Calculated properties

When VTaGe4 in C2/m is calculated with r²SCAN (remark: without LO-TO splitting), the ω_max(Γ) is 252 cm-1.
When ReRh2 in Cmcm (-2% biaxial strain in the (010) plane) is calculated with SevenNet-0 (machine-learned potential), the lowest zone-center optical phonon frequency (negative if imaginary) is 29.70 cm-1.
When ZnHfO3 in R-3 is calculated with LAK, the enthalpy of formation is -2.99 eV per atom.
We ran HSE06 on Ir3PtGe4 in P4/mmm and found that its calculated band gap is 0.00 eV.
We ran PBEsol+D3(BJ)+SOC on RbCsMgBrCl3 in I4mm (+3% biaxial strain in the (001) plane) (remark: without LO-TO splitting) and found that its ω_max(Γ) is 291 cm-1.
We ran PBEsol on Ir2In2B in C2/m and found that its electronic DOS in a window of about ±0.4 eV centered on the Fermi energy is 0.328 states/eV per atom.
We ran PBEsol on LiCdSb in F-43m (remark: without LO-TO splitting) and found that its ω_max(Γ) is 239 cm-1.
When ZnCdHg2SeS2Te in Pm is calculated with Stillinger-Weber (force field), the volume per atom is 26.3 Å³ per atom.
When ZnPdCuSn in I-4m2 is calculated with HSEsol, the volume per atom is 15.1 Å³ per atom.
We ran HSE06 on ScInS2 in R-3m (-0.5% isotropic strain within the (0001) plane) and found that its a is 3.736 Å, its length of lattice vector c is 22.44 Å, its ρ is 4.112 g/cm³, its average nearest-neighbour interatomic distance is 2.732 Å, its shortest S–neighbor distance in the first coordination shell is 2.590 Å and its maximum distance from S to its first-shell neighbors is 2.590 Å.
We ran HSE06 on CaSr2Sb2 in P-3m1 and found that its volume per atom is 36.9 Å³ per atom.
When Co3Ni5 in P2/m is calculated with HSE06 (remark: doubtful: the cell isn't fully relaxed), the calculated band gap is 0.00 eV.
We ran HSE06 on Fe2As2O7 in C2/m (remark: doubtful: it relaxed to a cell whose proportions differ from the given one's by over 8%) and found that its enthalpy of formation is -1.44 eV per atom.
When BaCdO2 in R-3m is calculated with HSE06, the average electron effective mass is 0.29 mₑ.
We ran MACE-MPA-0 (machine-learned potential) on PdCuPO in P4/nmm and found that its Hill-averaged shear modulus GH is 31.76 GPa, its aggregate Young's modulus Y (VRH) is 85.86 GPa, its second-order elastic constant C11 is 165.2 GPa, its second-order elastic constant C12 is 97.13 GPa, its second-order elastic constant C13 is 65.44 GPa and its second-order elastic constant C33 is 113.1 GPa.
When NbCu2 in I4/mmm is calculated with LDA, the electronic DOS in a window of about ±0.2 eV centered on the Fermi energy is 0.714 states/eV per atom and the Fermi-surface average of vF is 5.730 10⁵ m/s.
We ran PBEsol on Ir3PtRh4 in R-3m and found that its bulk modulus K is 331 GPa.
When InAl2N3 in Imm2 (+2.4% isotropic strain within the (001) plane) is calculated with HSE06, the calculated direct gap Eg,dir is 2.970 eV.
When CdHg2Zn2S5 in Imm2 is calculated with PBEsol, the enthalpy of formation is -0.52 eV per atom.
When La4PAsSb2 in P2/m is calculated with PET-OMAD-S (machine-learned potential), the enthalpy of formation is -1.23 eV per atom.
We ran r²SCAN on Ba2ScZrO6 in Fm-3m (remark: without LO-TO splitting) and found that its ω_max(Γ) is 746 cm-1.
When V3Ru2Ir in C2/m (same cell size and shape as V3Co2Ir) is calculated with r²SCAN, the calculated band gap is 0.00 eV.
We ran PBEsol on CsK4CuO2S in P4/mmm (on the lattice of RbK4CuO2S) and found that its calculated direct gap Eg,dir is 1.361 eV.
When CaRhP in P63/mmc is calculated with r2SCAN+SOC, the electronic DOS in a window of about ±0.2 eV centered on the Fermi energy is 0.659 states/eV per atom.
When copper(I) tetrathiophosphate in Pmn2_1 (-0.5% isotropic strain within the (010) plane) is calculated with PBEsol (remark: without LO-TO splitting), the ω_max(Γ) is 494 cm-1. Experiment gives unstrained Cu3PS4 (Pmn21) a highest zone-centre phonon of 539 cm⁻¹ (298 K, A' mode, IR and Raman).
We ran MS-PBEl on Y3ZnAl3Si2 in P-62m and found that its calculated band gap is 0.00 eV.
We ran r²SCAN on W2InGaO8 in Imm2 (under 1.5 GPa) and found that its electronic DOS in a window of about ±0.4 eV centered on the Fermi energy is 0.440 states/eV per atom.
When K3InNb2O8 in P-3m1 is calculated with MACE-MPA-0 (machine-learned potential), the enthalpy of formation is -2.32 eV per atom.
We ran HSEsol on PtCu2In in P4/mmm and found that its calculated band gap is 0.00 eV.
When Y2PdAg in Fm-3m is calculated with HSEsol, the calculated band gap is 0.00 eV.
We ran PET-OMat-S (machine-learned potential) on Zr2WSi2 in P4/mbm and found that its Hill-averaged shear modulus GH is 114.9 GPa, its aggregate Young's modulus Y (VRH) is 279.6 GPa, its second-order elastic constant C11 is 332.4 GPa, its second-order elastic constant C12 is 105.6 GPa, its second-order elastic constant C13 is 92.29 GPa and its second-order elastic constant C33 is 250.4 GPa.
When Zr4Ag3In in P4/mmm is calculated with SevenNet-0 (machine-learned potential), the bulk modulus K is 106 GPa.